Task: estimate the HSE06 hybrid DFT result for a neutral Ga vacancy (5-fold site) in CaPtPdGa2 (P4/nmm) (30-atom cell).
Answer: N(E) within ~0.4 eV of E_F 0.338 states/eV per atom

Task: estimate the rev-vdW-DF2 result for ordered Sn0.2Ge0.8 (I4_1/a, No. 88).
Answer: N(E) within ~0.4 eV of E_F 0.047 states/eV per atom

Q: What does r2SCAN+rVV10 give for Ni2Pd3CoFe6 (P4mm, No. 99)?
A: The N(E) within ~0.4 eV of E_F is 0.661 states/eV per atom, the spin polarization near the Fermi level is -62.00 % and the largest local magnetic moment (spin contribution) is 3.251 μB.

Task: estimate the BEEF-vdW result for ZnPdLa (P31m, No. 157).
Answer: N(E) within ~0.4 eV of E_F 0.705 states/eV per atom

Task: estimate the r2SCAN+SOC result for a neutral C vacancy (next to 1 Mo, 3 Ta and 2 V) in Ta4VMoC4 (P-1) (30-atom cell).
Answer: N(E) within ~0.4 eV of E_F 0.422 states/eV per atom

Q: What does r2SCAN+SOC give for CuIrMg2O6 (R3, No. 146)?
A: The N(E) within ~0.4 eV of E_F is 0.509 states/eV per atom.

Task: estimate the DFT (PBEsol) result for Vac_Pt× in Al2NiPt (I-4m2, No. 119) (periodic cell with 36 atoms).
Answer: N(E) within ~0.4 eV of E_F 0.281 states/eV per atom

Task: estimate the HSE12s result for Cu substituting for Pd in PtPd3In4 (R3) (1 in 12) (remark: doubtful).
Answer: N(E) within ~0.4 eV of E_F 0.172 states/eV per atom

Q: What does rMS-RPBEl give for Sb_Te (site 4 of 4) in Zr3HfSe4Te4 (Cm, No. 8) (doped with 25% antimony)?
A: The N(E) within ~0.4 eV of E_F is 0.325 states/eV per atom.

Task: estimate the DFT (PBEsol) result for Vac_Ni× (site 2 of 2) in ZnNi6Mn (P-6m2, No. 187) (periodic cell with 24 atoms).
Answer: N(E) within ~0.4 eV of E_F 1.173 states/eV per atom, spin polarization near the Fermi level -13.90 %, cell spin magnetic moment 16.33 μB and largest local magnetic moment (spin contribution) 3.122 μB

Q: What does r2SCAN+rVV10 give for Vac_Pt× (next to 7 Ni and 5 Pt) in Ni5Pt7 (P2/m, No. 10) (periodic cell with 24 atoms)?
A: The N(E) within ~0.4 eV of E_F is 0.987 states/eV per atom, the spin polarization near the Fermi level is -44.36 %, the cell spin magnetic moment is 13.07 μB and the largest local magnetic moment (spin contribution) is 1.029 μB.

Task: estimate the r2SCAN+rVV10 result for BiPd6Mn (P4/mmm, No. 123).
Answer: N(E) within ~0.4 eV of E_F 0.595 states/eV per atom, spin polarization near the Fermi level -1.79 % and largest local magnetic moment (spin contribution) 4.324 μB

Q: What does DFT-LDA give for CuAg2SbS4 (I-42m, No. 121)?
A: The N(E) within ~0.4 eV of E_F is 0.216 states/eV per atom.

Q: What does rVV10 give for Y_Pu in Ir2Pu (Fd-3m, No. 227) (1/8 substitution)?
A: The N(E) within ~0.4 eV of E_F is 2.073 states/eV per atom, the spin polarization near the Fermi level is 70.71 %, the cell spin magnetic moment is 33.78 μB and the largest local magnetic moment (spin contribution) is 4.895 μB.

Q: What does DFT-LDA give for Sb2AsTeS (C2/m)?
A: The N(E) within ~0.4 eV of E_F is 0.105 states/eV per atom.

Q: What does DFT (PBEsol) give for Pb_Sn in SnPdF6 (R-3, No. 148) (1/4 substitution)?
A: The N(E) within ~0.4 eV of E_F is 0.365 states/eV per atom.

Q: What does optB88-vdW give for Nb3HfCa4N8 (R-3m, No. 166)?
A: The N(E) within ~0.4 eV of E_F is 0.311 states/eV per atom.

Q: What does SOGGA give for Ir_Co in Al6Rh2CoRu3 (Cmmm, No. 65) (1/4 substitution)?
A: The N(E) within ~0.4 eV of E_F is 0.489 states/eV per atom.

Q: What does r2SCAN meta-GGA give for Hf substituting for Ti in TiPtGa (P63/mmc) (1 in 12)?
A: The N(E) within ~0.4 eV of E_F is 0.616 states/eV per atom.

Task: estimate the r2SCAN meta-GGA result for a neutral V-on-W antisite in Ta2V3W (R-3m) (24-atom cell).
Answer: N(E) within ~0.4 eV of E_F 0.960 states/eV per atom

Task: estimate the DFT (PBEsol) result for Al3Ga3N4P2 (P3m1, No. 156).
Answer: N(E) within ~0.4 eV of E_F 0.073 states/eV per atom

Task: estimate the vdW-DF2 result for Al substituting for B in IrB (P63/mmc) (1 in 16).
Answer: N(E) within ~0.4 eV of E_F 0.165 states/eV per atom

Q: What does vdW-DF3-opt2 give for NiHfGe (Pnma, No. 62)?
A: The N(E) within ~0.4 eV of E_F is 0.399 states/eV per atom.

Q: What does N12 give for Pd substituting for Pt in PtZn3 (Pmmn) (1 in 8)?
A: The N(E) within ~0.4 eV of E_F is 0.276 states/eV per atom.